MoNi<sub>2</sub>Pd<sub>6</sub> (C2/m) / r²SCAN / average atomic basin volume of molybdenum from Bader analysis: 13.3 Å^3 / average atomic basin volume of nickel from Bader analysis: 11.5 Å^3 / average atomic basin volume of palladium from Bader analysis: 15.0 Å^3
A-site-ordered perovskite Mn4Cu3HoO12 / r2SCAN+U / average atomic basin volume of holmium from Bader analysis: 11.9 Å^3 / average atomic basin volume of copper from Bader analysis: 9.4 Å^3 / average atomic basin volume of manganese from Bader analysis: 6.7 Å^3 / average atomic basin volume of oxygen from Bader analysis: 10.3 Å^3